1. tetragonal LiThPdGe2 in I-4m2: r²SCAN formation energy -0.8 eV atom⁻¹
2. Ir3ZnAl2 in P4/mmm: r²SCAN formation energy -0.8 eV atom⁻¹
3. Ag2Au9Al4 in P-3m1: r²SCAN formation energy -0.2 eV atom⁻¹
4. monoclinic BiRuTe in P21/c: r²SCAN formation energy -0.2 eV atom⁻¹
5. monoclinic C6H5CuN4O2S in P21/c: r2SCAN+rVV10 formation energy -0.1 eV atom⁻¹
6. orthorhombic Cs2BaInBr5 in Cmc21: r2SCAN+rVV10 formation energy -1.9 eV atom⁻¹
7. tetragonal Ta2Pd3 in I4/mmm: r²SCAN formation energy -0.3 eV atom⁻¹
8. monoclinic Tl2CoF6 in C2/m: r2SCAN+U formation energy -2.0 eV atom⁻¹
9. La5AsS4 in I4/mmm: r2SCAN+rVV10 formation energy -2.3 eV atom⁻¹
10. trigonal Li3DyP2 in P-3m1: r²SCAN formation energy -1.2 eV atom⁻¹
11. orthorhombic CoRh6Ga5 in Immm: r²SCAN formation energy -0.6 eV atom⁻¹
12. Tm5V2O12 in C2/m: r2SCAN+U formation energy -3.6 eV atom⁻¹
13. tetragonal YMnAu4 in P4/mmm: r²SCAN formation energy -0.6 eV atom⁻¹
14. cubic Pd4AuSe8 in F-43m: r²SCAN formation energy -0.3 eV atom⁻¹
15. orthorhombic dimercury(I) monofluorophosphate in Ibam: r²SCAN formation energy -1.7 eV atom⁻¹
16. cubic calcium magnesium silicide in F-43m: r²SCAN formation energy -0.4 eV atom⁻¹